First-principles data

1. Tl6La4TiTa4O21 (space group P4/m): r2SCAN net moment 0.00 μB/atom